| crystal | symmetry | system | theory | first inflection of the F K edge with a whole hole [eV] | first peak of the F K edge with a whole hole [eV] | cross-section at the first peak of the F K edge with a whole hole [Mb] | tallest peak of the F K edge with a whole hole [eV] |
|---|---|---|---|---|---|---|---|
| NF3 | P63mc | element: F, hole: whole | r²SCAN, with a whole hole | 687.2 | 687.6 | 2.585 | 687.6 |